Within PBEsol, a (100) film of CaMg2Cu4 (film thickness ~13 Å, plane indexed on the ordered lattice, Li replacing the outermost Cu atoms) is found to have a mean distance to the closest neighbouring atom of 2.593 Å, a thickness between the outermost atoms of 13.14 Å and a nearest-neighbor distance between a substituted site and the rest of the film of 2.751 Å.
Within r2SCAN, the (110) surface of Y2CuO4 (Cmce) (12.3-Å-thick slab) is found to have a mean distance to the closest neighbouring atom of 2.032 Å, a geometric slab thickness excluding atomic radii of 11.61 Å and a minimum interatomic distance of 1.800 Å.
The (001) surface of Mg2Ga2Al3 (C2/m) (13.3-Å-thick slab) was studied in r2SCAN, where its mean distance to the closest neighbouring atom equals 2.676 Å, its geometric slab thickness excluding atomic radii equals 11.64 Å and its minimum interatomic distance equals 2.548 Å.
Within r2SCAN, the (010) surface of AgCuAu2Sn2 (Cmme) (19.9 Å film) is found to have a mean distance to the closest neighbouring atom of 2.743 Å, a geometric slab thickness excluding atomic radii of 17.78 Å and a minimum interatomic distance of 2.676 Å.
The (101) surface of TiV5Mn4 (P4/mmm) (11.2-Å-thick slab) was studied in r2SCAN, where its mean distance to the closest neighbouring atom equals 2.408 Å, its geometric slab thickness excluding atomic radii equals 10.55 Å and its minimum interatomic distance equals 2.180 Å.
The (110) surface of Ta5Mn4Fe (P4/mmm) (8.6-Å-thick slab) was studied in r2SCAN, where its mean distance to the closest neighbouring atom equals 2.614 Å, its geometric slab thickness excluding atomic radii equals 6.561 Å and its minimum interatomic distance equals 2.552 Å.
The (010) surface of GaAl4P4As (Cm) (5.8 Å film) was studied in HSE06, where its mean distance to the closest neighbouring atom equals 2.345 Å, its geometric slab thickness excluding atomic radii equals 4.444 Å and its minimum interatomic distance equals 2.313 Å.
The (110) surface of TlInF3 (C2/m) (8.4-Å-thick slab) was studied in r2SCAN, where its mean distance to the closest neighbouring atom equals 2.192 Å, its geometric slab thickness excluding atomic radii equals 7.449 Å and its minimum interatomic distance equals 2.080 Å.